Task: estimate the DFT (r2SCAN) result for V2CSn MAX phase.
Answer: enthalpy of formation -0.41 eV/atom

Task: estimate the hybrid DFT (HSE06) result for Ba2AuP (R-3m).
Answer: enthalpy of formation -0.96 eV/atom

Q: What does hybrid DFT (HSE06) give for Mg2Cd2Se3Te (R3m)?
A: The enthalpy of formation is -1.01 eV/atom.

Task: estimate the hybrid DFT (HSE06) result for Mg2YAu2 (I4/mmm) (remark: doubtful: it includes the strain energy of another functional's geometry).
Answer: enthalpy of formation -0.64 eV/atom

Task: estimate the vdW-DF2 result for LaSc2Ga4 (Immm) (remark: doubtful: it includes the strain energy of another functional's geometry).
Answer: enthalpy of formation -0.47 eV/atom

Q: What does r2SCAN+rVV10 give for K2MgH4 (I4/mmm) (remark: doubtful: it includes the strain energy of another functional's geometry)?
A: The enthalpy of formation is -0.37 eV/atom.

Task: estimate the hybrid DFT (HSE06) result for MoRh2 (Pnma) (remark: doubtful: it includes the strain energy of another functional's geometry).
Answer: enthalpy of formation -0.31 eV/atom

Task: estimate the MS-B86bl result for Sn3S2SeTe3 (R3) (remark: doubtful: it includes the strain energy of another functional's geometry).
Answer: enthalpy of formation -0.13 eV/atom

Q: What does MS-B86bl give for Ba2SrSnO (P4/mmm)?
A: The enthalpy of formation is -1.41 eV/atom.

Task: estimate the r2SCAN+rVV10 result for Co2Pt7 (Fmmm) (remark: doubtful: it includes the strain energy of another functional's geometry).
Answer: enthalpy of formation -0.12 eV/atom

Q: What does DFT (PBEsol) give for SrPtAl2 (R-3m)?
A: The enthalpy of formation is -0.71 eV/atom.

Q: What does PET-OMat-S (machine-learned potential) give for BaSI (C2/m)?
A: The enthalpy of formation is -1.67 eV/atom.

Q: What does SCAN+rVV10 give for Y3Pd2Ga3Ge (P-62m) (remark: doubtful: it includes the strain energy of another functional's geometry)?
A: The enthalpy of formation is -0.90 eV/atom.

Task: estimate the SevenNet-l3i5 (machine-learned potential) result for Ta6FeAl2 (P-62m).
Answer: enthalpy of formation -0.19 eV/atom

Task: estimate the HSE06+D3(BJ) result for NbSn2S4Se2 (C2/m) (remark: doubtful: it includes the strain energy of another functional's geometry).
Answer: enthalpy of formation -0.65 eV/atom

Q: What does PET-OMat-S (machine-learned potential) give for Ti5Ga2N3 (R-3m)?
A: The enthalpy of formation is -1.34 eV/atom.

Task: estimate the PET-OMat-S (machine-learned potential) result for Mg7InSn2 (I4/mmm).
Answer: enthalpy of formation -0.11 eV/atom

Task: estimate the DFT (r2SCAN) result for Cd4Zn6Se3STe6 (Cm).
Answer: enthalpy of formation -0.61 eV/atom

Task: estimate the optPBE-vdW result for Ba2Cu3O5 (Cmmm) (remark: doubtful: it includes the strain energy of another functional's geometry).
Answer: enthalpy of formation -1.62 eV/atom

Task: estimate the DFT (PBEsol) result for AgGaSe2 (Pna21).
Answer: enthalpy of formation -0.41 eV/atom
Experimentally, AgGaSe2 (I-42d) has a formation enthalpy of -239.4 kJ/mol (298 K, EMF).

Q: What does DFT (PBEsol) give for Y3Ni2Si2 (Immm)?
A: The enthalpy of formation is -0.73 eV/atom.

Q: What does r2SCAN+SOC give for MgSc5Pt4 (P4/mmm) (remark: doubtful: it includes the strain energy of another functional's geometry)?
A: The enthalpy of formation is -1.06 eV/atom.

Task: estimate the PET-OMAD-S (machine-learned potential) result for a freestanding sheet of AlGeTe3 (P-31m) (number of layers: 1) (remark: doubtful: it includes the strain energy of another functional's geometry).
Answer: enthalpy of formation -0.22 eV/atom

Q: What does MACE-MPA-0 (machine-learned potential) give for LaCo2SiP (I4mm)?
A: The enthalpy of formation is -0.89 eV/atom.